First-principles data

[BEEF-vdW on rev-vdW-DF2 geometries] bare GaN(10-10), ordered monolayer of the thiol C12H10S (R-SH → RS* + H*, R = biphenyl-4-yl, H* on a surface anion), 3.04 molecules per nm², 1 per cell (remark: not checked against measurements): monolayer formation energy per molecule from the uncoated substrate and the vapor (negative values favorable) = -3.04 eV